{"compound": "ScBr2Cl", "space_group": "C2/m", "method": "r²SCAN+rVV10", "stiffness coefficient c46 [GPa]": -1.1}
{"compound": "CuMn2V3(PO4)6", "space_group": "P1", "method": "r²SCAN+U", "stiffness coefficient c11 [GPa]": 196, "stiffness coefficient c12 [GPa]": 117, "stiffness coefficient c13 [GPa]": 86.3, "stiffness coefficient c22 [GPa]": 178, "stiffness coefficient c23 [GPa]": 99.2, "stiffness coefficient c33 [GPa]": 201}
{"compound": "monoclinic Ba₂Cd₂As₃", "space_group": "C2/m", "method": "r²SCAN+rVV10", "stiffness coefficient c11 [GPa]": 92.2, "stiffness coefficient c12 [GPa]": 24.0, "stiffness coefficient c13 [GPa]": 26.4, "stiffness coefficient c22 [GPa]": 93.5, "stiffness coefficient c23 [GPa]": 34.8, "stiffness coefficient c33 [GPa]": 79.7}
{"compound": "ZnGa3Al", "space_group": "P-1", "method": "r2SCAN", "stiffness coefficient c11 [GPa]": 93.8, "stiffness coefficient c12 [GPa]": 49.8, "stiffness coefficient c13 [GPa]": 50.0, "stiffness coefficient c22 [GPa]": 108, "stiffness coefficient c23 [GPa]": 57.0, "stiffness coefficient c33 [GPa]": 94.5}
{"compound": "Co(H3PO4)2(H2PO4)2", "space_group": "P-1", "method": "r²SCAN+U+rVV10", "stiffness coefficient c44 [GPa]": 12.3, "stiffness coefficient c55 [GPa]": 12.5, "stiffness coefficient c66 [GPa]": 37.1, "stiffness coefficient c14 [GPa]": 2.0, "stiffness coefficient c15 [GPa]": -0.9, "stiffness coefficient c16 [GPa]": 0.5}
{"compound": "hexagonal ordered SrCuSb₀.₅P₀.₅", "space_group": "P6̄m2", "method": "r2SCAN", "stiffness coefficient c11 [GPa]": 130, "stiffness coefficient c12 [GPa]": 42.5, "stiffness coefficient c13 [GPa]": 34.1, "stiffness coefficient c33 [GPa]": 82.1, "stiffness coefficient c44 [GPa]": 35.8}
{"compound": "tetragonal Nb₁₄MoPt", "space_group": "P4/mmm", "method": "r2SCAN", "stiffness coefficient c11 [GPa]": 301, "stiffness coefficient c12 [GPa]": 137, "stiffness coefficient c13 [GPa]": 137, "stiffness coefficient c33 [GPa]": 296, "stiffness coefficient c44 [GPa]": 49.6, "stiffness coefficient c66 [GPa]": 43.1}
{"compound": "tetragonal Mg₄VO₅", "space_group": "I4/m", "method": "r²SCAN+U", "stiffness coefficient c11 [GPa]": 338, "stiffness coefficient c12 [GPa]": 86.9, "stiffness coefficient c13 [GPa]": 87.2, "stiffness coefficient c33 [GPa]": 337, "stiffness coefficient c44 [GPa]": 132, "stiffness coefficient c66 [GPa]": 129}